With r2SCAN+rVV10 with HSE06 band edges, we obtain for Cu on Ge's site in Cu2CdGeTe4 in I-42m (in the growth that favours it most) (remark: further charges may be stable) a formation energy with Fermi level at valence band top (charge -3) of 3.12 eV.